At the GGA-PBEsol level, La2CH (R-3m, rhombohedral) shows a resistivity times mean free path, ρλ (in the basal plane) of 14.64 10⁻¹⁶ Ω m² and a resistivity times mean free path, ρλ (along c) of 31.66 10⁻¹⁶ Ω m².
At the r²SCAN+rVV10 level, AlB3N2P2 (Cm, monoclinic) shows a density of states within about 0.2 eV of the Fermi level of 0.161 states/eV per atom.
According to GGA-PBEsol, CoPd (R-3m, rhombohedral) (at p = 1.5 GPa) has a magnetic moment of 1.07 μB per atom. In the lab, CoPd (phase not stated) at ambient pressure shows a saturation moment per atom of 1.16 μB.
At the GGA-PBEsol level, Zn2HgSeTe2 (I-4m2, tetragonal) shows a calculated smallest direct gap of 0.164 eV.